crystal  symmetry  case  functional  remark  result
Cs$_{2}$IrPdO$_{6}$  P-3m1, #164  -  LDA  not the ground state; doubtful: the moment doesn't fit the electron count, so bands are partly filled on this k-mesh  calculated energy gap between occupied and unoccupied states 0.018 eV
Pb2OClI  C2/m  N substituting for O, 1 in 6  HISS  -  calculated energy gap between occupied and unoccupied states 1.912 eV; total spin moment per cell 1 μ_B; largest atomic spin magnetic moment 0.709 μ_B